Calculated properties

amorphous SiO2 with 4.1 OH per nm², HfCl4 adsorbed on a full inhibitor layer of HCOOH (bound by HCOOH + OH* → CHO2* + H2O; 4.1 per nm²), 1.45 nm² cell / transition-state theory on optB88-vdW//r²SCAN+rVV10 (remark: not checked against measurements; one patch of a glass that a learned potential made; the slab has a lower form; with estimated vibrations) / Arrhenius E_des for intact molecular desorption at 250 °C: 1.27 eV / lg(k_des/s⁻¹), molecular desorption, T = 150 °C: 2.8 / lg(k_des/s⁻¹), molecular desorption, T = 250 °C: 5.7 / lg(k_des/s⁻¹), molecular desorption, T = 350 °C: 7.7
pristine W(110), MoOCl4 adsorbed on a full inhibitor layer of (dimethylamino)trimethylsilane (bound by SiMe3(NMe2) → SiC5H14N* + ½ H2; 2.0 per nm²), less one molecule per cell,, 1.48 nm² cell / transition-state theory on r²SCAN+rVV10 (remark: not checked against measurements; with estimated vibrations) / Arrhenius E_des for intact molecular desorption at 400 °C: 5.99 eV / log10 of the frequency factor for molecular desorption in s⁻¹ at 400 °C: 18.0 / lg(k_des/s⁻¹), molecular desorption, T = 250 °C: -39.7 / lg(k_des/s⁻¹), molecular desorption, T = 400 °C: -26.8 / lg(k_des/s⁻¹), molecular desorption, T = 550 °C: -18.7
amorphous Al2O3 surface bearing 7.2 OH groups per nm², tetrakis(dimethylamido)hafnium adsorbed on a full inhibitor layer of butylphosphonic acid (bound by BuPO3H2 + OH* → PC4H10O3* + H2O; 5.4 per nm²), less one molecule per cell,, 1.11 nm² cell / transition-state theory on optB88-vdW//r²SCAN+rVV10 (remark: not checked against measurements; one patch of a glass that a learned potential made; the reference layer relaxed to a lower form; the slab has a lower form; with estimated vibrations) / Arrhenius E_des for intact molecular desorption at 250 °C: 1.12 eV / lg(k_des/s⁻¹), molecular desorption, T = 150 °C: 5.8 / lg(k_des/s⁻¹), molecular desorption, T = 250 °C: 8.3 / lg(k_des/s⁻¹), molecular desorption, T = 350 °C: 10.0
TiN (100), bare, MoF6 adsorbed on a full inhibitor layer of acetylacetone (enol) (bound by Hacac → C5H7O2* + ½ H2; 3.4 per nm²), 1.78 nm² cell / transition-state theory on optB88-vdW//r²SCAN+rVV10 (remark: not checked against measurements; each molecule is taken to wait as the bound ion; its electronic state is in doubt; the adsorbed precursor is ionized, so this holds only at about one per cell; with estimated vibrations) / Arrhenius E_des for intact molecular desorption at 400 °C: 1.83 eV / lg(k_des/s⁻¹), molecular desorption, T = 250 °C: -2.3 / lg(k_des/s⁻¹), molecular desorption, T = 400 °C: 1.6 / lg(k_des/s⁻¹), molecular desorption, T = 550 °C: 4.1
pristine Ru(0001), (cyclopentadienyl)tris(dimethylamido)hafnium adsorbed on a full inhibitor layer of benzenethiol (bound by PhSH → C6H5* + S* + ½ H2; 1.9 per nm²), less one molecule per cell,, 1.57 nm² cell / transition-state theory on r²SCAN+rVV10 (remark: not checked against measurements; with estimated vibrations) / Arrhenius E_des for intact molecular desorption at 250 °C: 2.28 eV / log10 of the frequency factor for molecular desorption in s⁻¹ at 250 °C: 23.9 / lg(k_des/s⁻¹), molecular desorption, T = 150 °C: -3.3 / lg(k_des/s⁻¹), molecular desorption, T = 250 °C: 1.9 / lg(k_des/s⁻¹), molecular desorption, T = 350 °C: 5.4
(0001) surface of β-Si3N4 with 6.0 OH and 6.0 NH groups per square nanometre, bis(acetylacetonato)dicarbonylruthenium adsorbed, 1.50 nm² cell / transition-state theory on optB88-vdW//r²SCAN+rVV10 (remark: not checked against measurements; the slab has a lower form) / Arrhenius E_des for intact molecular desorption at 250 °C: 0.97 eV / lg(k_des/s⁻¹), molecular desorption, T = 150 °C: 8.0 / lg(k_des/s⁻¹), molecular desorption, T = 250 °C: 10.3 / lg(k_des/s⁻¹), molecular desorption, T = 350 °C: 11.7 / lg(k_des/s⁻¹), molecular desorption, T = 450 °C: 12.8
pristine Mo(110), tetrakis(dimethylamido)hafnium adsorbed on a full inhibitor layer of 3-hexyne (bound by hexyne → C6H9* + ½ H2; 3.3 per nm²), less one molecule per cell,, 1.54 nm² cell / transition-state theory on r²SCAN+rVV10 (remark: not checked against measurements; with estimated vibrations) / Arrhenius E_des for intact molecular desorption at 250 °C: 0.77 eV / log10 of the frequency factor for molecular desorption in s⁻¹ at 250 °C: 19.1 / lg(k_des/s⁻¹), molecular desorption, T = 150 °C: 9.9 / lg(k_des/s⁻¹), molecular desorption, T = 250 °C: 11.7 / lg(k_des/s⁻¹), molecular desorption, T = 350 °C: 12.9
NH2/NH3-terminated AlN(0001), with NH2 on 3/4 and NH3 on 1/4 of the topmost Al atoms, ethanol adsorbed, 1.00 nm² cell / transition-state theory on r²SCAN+rVV10 (remark: not checked against measurements; the polar slab has an unscreened field) / Arrhenius E_des for intact molecular desorption at 250 °C: 0.38 eV / log10 of the frequency factor for molecular desorption in s⁻¹ at 250 °C: 16.2 / lg(k_des/s⁻¹), molecular desorption, T = 150 °C: 11.7 / lg(k_des/s⁻¹), molecular desorption, T = 250 °C: 12.6
bare Cu(111), bis(cyclopentadienyl)ruthenium adsorbed on a full inhibitor layer of 3-hexyne (bound by hexyne → C6H9* + ½ H2; 2.7 per nm²), 1.48 nm² cell / transition-state theory on optB88-vdW//r²SCAN+rVV10 (remark: not checked against measurements; with estimated vibrations) / Arrhenius E_des for intact molecular desorption at 250 °C: 0.59 eV / lg(k_des/s⁻¹), molecular desorption, T = 150 °C: 9.3 / lg(k_des/s⁻¹), molecular desorption, T = 250 °C: 10.6 / lg(k_des/s⁻¹), molecular desorption, T = 350 °C: 11.5
amorphous HfO2 surface bearing 6.7 OH groups per nm², tetrakis(tert-butoxo)hafnium adsorbed, 2.39 nm² cell / transition-state theory on rev-vdW-DF2//r²SCAN+rVV10 (remark: not checked against measurements; one patch of a glass that a learned potential made) / Arrhenius E_des for intact molecular desorption at 250 °C: 1.73 eV / lg(k_des/s⁻¹), molecular desorption, T = 150 °C: 4.8 / lg(k_des/s⁻¹), molecular desorption, T = 250 °C: 8.7 / lg(k_des/s⁻¹), molecular desorption, T = 350 °C: 11.4
pristine Pt(111), MoO2Cl2 adsorbed on a full inhibitor layer of 3-hexyne (bound by hexyne → C6H9* + ½ H2; 3.0 per nm²), less one molecule per cell,, 1.67 nm² cell / transition-state theory on rev-vdW-DF2//r²SCAN+rVV10 (remark: not checked against measurements; with estimated vibrations) / Arrhenius E_des for intact molecular desorption at 400 °C: 1.04 eV / lg(k_des/s⁻¹), molecular desorption, T = 250 °C: 7.3 / lg(k_des/s⁻¹), molecular desorption, T = 400 °C: 9.6 / lg(k_des/s⁻¹), molecular desorption, T = 550 °C: 11.0
hydroxylated m-ZrO2(-111), bridging OH coverage 4.5 nm⁻², tetrakis(dimethylamido)hafnium adsorbed on a full inhibitor layer of trimethoxy(propyl)silane (bound by Si(nPr)(OMe)3 + H* → SiC5H13O2* + CH4O; 2.3 per nm²), less one molecule per cell,, 1.33 nm² cell / transition-state theory on rev-vdW-DF2//r²SCAN+rVV10 (remark: not checked against measurements; with estimated vibrations) / Arrhenius E_des for intact molecular desorption at 250 °C: 1.54 eV / lg(k_des/s⁻¹), molecular desorption, T = 150 °C: 6.8 / lg(k_des/s⁻¹), molecular desorption, T = 250 °C: 10.3 / lg(k_des/s⁻¹), molecular desorption, T = 350 °C: 12.7
model Ru native oxide: disordered RuO2 overlayer on Ru(0001), 3.8 OH per nm², tricarbonyl(trimethylenemethane)ruthenium adsorbed on a full inhibitor layer of bis(dimethylamino)dimethylsilane (bound by SiMe2(NMe2)2 + H* → SiC4H12N* + C2H7N; 1.9 per nm²), 1.57 nm² cell / transition-state theory on optB88-vdW//r²SCAN+rVV10 (remark: not checked against measurements; its electronic state is in doubt; one patch of a glass that a learned potential made; with estimated vibrations) / Arrhenius E_des for intact molecular desorption at 250 °C: 0.62 eV / lg(k_des/s⁻¹), molecular desorption, T = 150 °C: 10.1 / lg(k_des/s⁻¹), molecular desorption, T = 250 °C: 11.5 / lg(k_des/s⁻¹), molecular desorption, T = 350 °C: 12.5
bare Si0.5Ge0.5(100), with buckled dimers (p(2×2)), SiCl4 adsorbed, 1.22 nm² cell / transition-state theory on r²SCAN+rVV10 (remark: not checked against measurements; one random arrangement of the alloy) / Arrhenius E_des for intact molecular desorption at 250 °C: 0.34 eV / log10 of the frequency factor for molecular desorption in s⁻¹ at 250 °C: 15.6 / lg(k_des/s⁻¹), molecular desorption, T = 150 °C: 11.6 / lg(k_des/s⁻¹), molecular desorption, T = 250 °C: 12.3 / lg(k_des/s⁻¹), molecular desorption, T = 350 °C: 12.8
NiAl (110), bare, MoCl5 adsorbed on a full inhibitor layer of aniline (bound by aniline → C6H6N* + ½ H2; 4.3 per nm²), 0.92 nm² cell / transition-state theory on rev-vdW-DF2//r²SCAN+rVV10 (remark: not checked against measurements; the adsorbed precursor is ionized, so this holds only at about one per cell; with estimated vibrations) / Arrhenius E_des for intact molecular desorption at 400 °C: 0.60 eV / lg(k_des/s⁻¹), molecular desorption, T = 250 °C: 11.0 / lg(k_des/s⁻¹), molecular desorption, T = 400 °C: 12.3 / lg(k_des/s⁻¹), molecular desorption, T = 550 °C: 13.1
amorphous TiO2 with 4.1 OH per nm², tricarbonyl(trimethylenemethane)ruthenium adsorbed on a full inhibitor layer of butanethiol (bound by BuSH + OH* → C4H9S* + H2O; 2.7 per nm²), 1.46 nm² cell / transition-state theory on optB88-vdW//r²SCAN+rVV10 (remark: not checked against measurements; one patch of a glass that a learned potential made; with estimated vibrations) / Arrhenius E_des for intact molecular desorption at 250 °C: 0.84 eV / lg(k_des/s⁻¹), molecular desorption, T = 150 °C: 7.6 / lg(k_des/s⁻¹), molecular desorption, T = 250 °C: 9.5 / lg(k_des/s⁻¹), molecular desorption, T = 350 °C: 10.8
OH-covered Cu2O(100) (5.6 bridging OH per nm²), a model for native Cu oxide, trimethylaluminium adsorbed, 1.43 nm² cell / transition-state theory on r²SCAN+rVV10 (remark: not checked against measurements) / Arrhenius E_des for intact molecular desorption at 250 °C: 1.34 eV / log10 of the frequency factor for molecular desorption in s⁻¹ at 250 °C: 17.9 / lg(k_des/s⁻¹), molecular desorption, T = 150 °C: 1.9 / lg(k_des/s⁻¹), molecular desorption, T = 250 °C: 5.0 / lg(k_des/s⁻¹), molecular desorption, T = 350 °C: 7.1 / lg(k_des/s⁻¹), molecular desorption, T = 450 °C: 8.5
amorphous MoO3 with 4.1 OH per nm² (a model of molybdenum's native oxide), butanal adsorbed, 1.46 nm² cell / transition-state theory on r²SCAN+rVV10 (remark: not checked against measurements; one patch of a glass that a learned potential made) / Arrhenius E_des for intact molecular desorption at 250 °C: 0.94 eV / log10 of the frequency factor for molecular desorption in s⁻¹ at 250 °C: 17.5 / lg(k_des/s⁻¹), molecular desorption, T = 150 °C: 6.3 / lg(k_des/s⁻¹), molecular desorption, T = 250 °C: 8.5 / lg(k_des/s⁻¹), molecular desorption, T = 350 °C: 9.9 / lg(k_des/s⁻¹), molecular desorption, T = 450 °C: 10.9